formula; space group; functional; ωp [eV]; vF,rms [×10⁵ m/s]; product of resistivity and mean free path [×10⁻¹⁶ Ω m²]; minimum unscreened plasma frequency [eV]; largest principal value of ωp [eV]; product of resistivity and electron mean free path along the most favourable axis [×10⁻¹⁶ Ω m²]
ThCoSiC; P4/nmm; r2SCAN; 4.00; 4.76; 14.9; 3.30; 5.12; 9.32